DFT results

bare Cu(110), tricarbonyl(trimethylenemethane)ruthenium adsorbed on a full inhibitor layer of (dimethylamino)trimethylsilane (bound by SiMe3(NMe2) → SiC5H14N* + ½ H2; 1.9 per nm²), 1.08 nm² cell
functional: r²SCAN+rVV10
minimum interatomic distance between O of the adsorbed molecule and Cu of the substrate surface: 3.18 angstrom
precursor Ru height above the top non-hydrogen atom of the undisturbed layer: 1.1 angstrom
q_Bader of the adsorbed molecule: -0.04 e